## Li2MgTiO4 (C2)
DD-r2SCANH results
computed band-gap energy: 4.57 eV

## Ti3SnO (Cmcm)
the bands' velocities (r2SCAN, with PBEsol's spin-orbit correction) results
unscreened free-carrier plasma energy (r2SCAN meta-GGA, any SOC correction included): 3.22 eV

## CuGaF6 (R-3)
r2SCAN+U results
maximum local magnetic moment: 1.26 μB
saturation magnetisation μ_0M_s: 0.00 T
FM stabilisation energy against the most favourable competing order: -1 meV per magnetic atom

## Ce6HoO12 (R-3)
r2SCAN results
atomic volume: 15.2 Å³/atom

## Ag2BeSiTe4 (I-4)
AMSET without the carriers' screening of phonons (r2SCAN's bands fitted to HSE06's, with spin-orbit coupling) results
relative contribution of polar optical phonons to hole scattering in the pure crystal at 600 K: 92 %
ratio of the maximum p-type power factor along the best axis to the worst-axis power factor at the same carrier concentration (AMSET, 600 K): 1.3
peak thermoelectric power factor (PF) for holes along the most favorable axis calculated with AMSET at 600 K: 20.8 μW/(cm K²)
hole conductivity σp from AMSET (10¹⁹ holes/cm³, 600 K): 82 S/cm
μh (p = 10¹⁹ cm⁻³, 600 K, AMSET): 51 cm²/(V s)

## ZnInGeAs3 (I-42d), no spin
r2SCAN results
formation energy: -0.26 eV/atom

## Cs2Te3 (Cmc21)
HSEsol, of the electrons alone, at long wavelengths results
optical anisotropy Δn: 0.965
refractive index n: 2.564

## GaGeO3 (P-31m)
r2SCANh results
static εr: 8.7

## IrSi (P213), (110) slab
r2SCAN results
surface energy γ: 1.61 J m⁻²

## KNOF2 (Pnma)
DD-r2SCANH results
smallest vertical gap relative to the band gap Eg, both from DD-r2SCANH: 0.03 eV

## D023 ZrAl3 (I4/mmm)
r2SCAN results
K0: 110 GPa

## SrV3O8 (C2/c), temperature: 300
Boltzmann equation in r2SCAN+U results
remark: without scattering by spins
average lattice thermal conductivity at 300 K from the Boltzmann transport equation with r2SCAN+U: 2.35 W m-1 K-1
smallest principal value of the r2SCAN+U lattice thermal conductivity tensor at 300 K: 1.89 W m-1 K-1
maximum-to-minimum directional phonon thermal conductivity ratio at 300 K from r²SCAN+U: 1.64